ωB97X-D3(BJ) gives the gas-phase reaction Sc(OH)<sub>2</sub>Cl + H<sub>2</sub>O → Sc(OH)<sub>3</sub> + HCl (remark: a structure keeps a stray imaginary mode) a Sc-O distance (new bond in the first product) of 1.88 Å, a Sc-O Mayer bond order (new bond in the first product) of 0.91 and a Hirshfeld charge on the Sc in the first product of 0.85 e.